DFT results

## Sc₃CF₃ [R3̄], atomically thin sheet, 2-layer
TM results
density of states N(E) averaged over approximately E_F ± 0.2 eV: 0.428 states/eV per atom